At the PBEsol (partly with r2SCAN force constants) + T-matrix and Boltzmann transport level, Ta(i) in beta-silicon carbide (1×10²⁰ cm⁻³ of defects in the +3 charge state, neglecting phonon-carrier scattering) (remark: the same calculation in r2SCAN missed its lab check on dopants that give free carriers; the defect's scattering is probably a little low; may not be converged in the phonon mesh; from a small supercell, whose images affect the defect strongly; rough, as a distortion around the defect is nearly unstable) shows a lattice thermal conductivity at 300 K (free paths limited by boundaries to 20 nm) of 24.1 W/(m K), a lattice thermal conductivity at 300 K (free paths limited by boundaries to 100 nm) of 42.8 W/(m K) and a lattice thermal conductivity at 300 K (free paths limited by boundaries to 1000 nm) of 57.0 W/(m K).